DFT results

transition-state theory on HSE06-D3(BJ)//r²SCAN+rVV10 predicts that the reaction OctSH → C8H17S* + H* (by S-H scission; OctSH = 1-octanethiol) on amorphous HfO₂ surface bearing 6.7 OH groups per nm² (2.39 nm² surface unit cell, gas-phase pressure of 10 Pa) (remark: r2SCAN+rVV10 missed its lab check on sticking probabilities; one patch of a glass that a learned potential made; the product can fall back, so it assumes a further step that takes 1 s; the product is barely a minimum; with estimated vibrations) has a common logarithm of the net per-site reaction rate in s⁻¹ at 150 °C, competition from other reactions ignored of -4.5, a common logarithm of the net per-site reaction rate in s⁻¹ at 250 °C, competition from other reactions ignored of -3.8, a common logarithm of the net per-site reaction rate in s⁻¹ at 350 °C, competition from other reactions ignored of -5.2 and a common logarithm of the net per-site reaction rate in s⁻¹ at 450 °C, competition from other reactions ignored of -6.7.

transition-state theory on r²SCAN+rVV10 gives the reaction O-H* + Hf(MeCp)2Me(OMe) → O-Hf(MeCp)2Me* + MeOH (Hf(MeCp)2Me(OMe) = methoxo(methyl)bis(methylcyclopentadienyl)hafnium) on α-cristobalite SiO2(101) with 4.9 single silanols per nm² (1.63 nm² cell, gas at 10 Pa) (remark: this method missed its lab check on sticking probabilities) a common logarithm of the net per-site reaction rate in s⁻¹ at 150 °C, competition from other reactions ignored of 3.9, a common logarithm of the net per-site reaction rate in s⁻¹ at 250 °C, competition from other reactions ignored of 2.6, a common logarithm of the net per-site reaction rate in s⁻¹ at 350 °C, competition from other reactions ignored of 1.4 and a common logarithm of the net per-site reaction rate in s⁻¹ at 450 °C, competition from other reactions ignored of 0.6.

transition-state theory on rev-vdW-DF2//r²SCAN+rVV10 gives the reaction C8H17S* + H2O → OctSH + OH* at a full inhibitor layer of 1-octanethiol (bound by OctSH → C8H17S* + ½ H2; 6.1 per nm²) on clean Cu(111) surface (1.48 nm² surface unit cell, gas-phase pressure of 10 Pa) (remark: r2SCAN+rVV10 missed its lab check on layers' densities and losses; a higher saddle may lie on the way; a lower path may exist) a common logarithm of the net per-site reaction rate in s⁻¹ at 150 °C, competition from other reactions ignored of -16.8, a common logarithm of the net per-site reaction rate in s⁻¹ at 250 °C, competition from other reactions ignored of -11.8, a common logarithm of the net per-site reaction rate in s⁻¹ at 350 °C, competition from other reactions ignored of -8.8 and a common logarithm of the net per-site reaction rate in s⁻¹ at 450 °C, competition from other reactions ignored of -7.2.

transition-state theory on optB88-vdW//r²SCAN+rVV10 gives the reaction [C4H9S]* + Si2Cl6 → Cl* + [C4H9S]Si(SiCl3)Cl2 at a full inhibitor layer of butanethiol (bound by BuSH → C4H9S* + ½ H2; 6.1 per nm²) on clean W(110) surface (1.48 nm² surface unit cell, gas-phase pressure of 10 Pa) (remark: not checked against measurements; an inhibitor lifts off the surface, over an unknown barrier; from a constrained structure, not a true saddle; the final products' energy is unknown; with estimated vibrations) a common logarithm of the net per-site reaction rate in s⁻¹ at 250 °C, competition from other reactions ignored of -30.0, a common logarithm of the net per-site reaction rate in s⁻¹ at 400 °C, competition from other reactions ignored of -23.5 and a common logarithm of the net per-site reaction rate in s⁻¹ at 550 °C, competition from other reactions ignored of -19.3.

transition-state theory on rev-vdW-DF2//r²SCAN+rVV10 gives the reaction HfCp2Me2 → C12H15Hf* + H* (by C-H scission; HfCp2Me2 = bis(cyclopentadienyl)dimethylhafnium) at a full inhibitor layer of trimethoxy(propyl)silane (bound by Si(nPr)(OMe)3 → SiC6H15O3* + ½ H2; 1.9 per nm²), less one molecule per cell, on clean Ru(0001) surface (1.57 nm² surface unit cell, gas-phase pressure of 10 Pa) (remark: not checked against measurements; assumes that the H is carried off; with estimated vibrations) a common logarithm of the net per-site reaction rate in s⁻¹ at 150 °C, competition from other reactions ignored of 4.1, a common logarithm of the net per-site reaction rate in s⁻¹ at 250 °C, competition from other reactions ignored of 4.1 and a common logarithm of the net per-site reaction rate in s⁻¹ at 350 °C, competition from other reactions ignored of 4.0.

transition-state theory on rev-vdW-DF2//r²SCAN+rVV10 predicts that the reaction [C7H8N]* + MoO2Cl2 → Cl* + [C7H8N]MoO2Cl at a full inhibitor layer of p-toluidine (bound by toluidine → C7H8N* + ½ H2; 5.6 per nm²), less one molecule per cell, on clean (100)-oriented TiN surface (1.78 nm² surface unit cell, gas-phase pressure of 10 Pa) (remark: not checked against measurements; from a constrained structure, not a true saddle; in the adsorbed product the ligand only bridges to the surface; the top may be a constrained point on the way into the layer; with estimated vibrations) has a common logarithm of the net per-site reaction rate in s⁻¹ at 250 °C, competition from other reactions ignored of -17.1, a common logarithm of the net per-site reaction rate in s⁻¹ at 400 °C, competition from other reactions ignored of -13.7 and a common logarithm of the net per-site reaction rate in s⁻¹ at 550 °C, competition from other reactions ignored of -11.5.